First-principles data

V at an Ru site in a-Ru46W28N26, site-averaged / PBEsol on r2SCAN geometries (remark: not checked against measurements; a learned potential made the glass; other atoms move most in some hops; some hops don't start from their lowest state; only 2 sites gave a value; sites were chosen for an easy hop of the host's atom) / migration barrier into a neighboring Ru vacancy 0.35 eV
Bi at an Ru site in a-Ru50Ti50, site-averaged / PBEsol on r2SCAN geometries (remark: not checked against measurements; a learned potential made the glass; some hops end in hardly any well; only 2 sites gave a value; sites were chosen for an easy hop of the host's atom) / migration barrier into a neighboring Ru vacancy 0.40 eV
Si at an Ru site in a-Ru46W28N26, site-averaged / RPBE on r2SCAN geometries (remark: not checked against measurements; a learned potential made the glass; only 2 sites gave a value; sites were chosen for an easy hop of the host's atom) / migration barrier into a neighboring Ru vacancy 0.57 eV